monoclinic ZrO2 (P21/c), Nb on Zr's site next to a vacancy of O, charge -1, spin 1, on the O site with 4 Zr at a mean 2.21 Å, about C1 symmetry, nucleus: Zr with 7 O at 2.05 to 2.29 Å, 3.43 Å from the atom with the most spin by PBEsol on HSE06 geometries (remark: hardly checked against measurements for such a metal; the isotropic part lacks core polarization) => ⁹¹Zr dipolar hyperfine term T (A∥ = a_iso + 2T) 0.26 MHz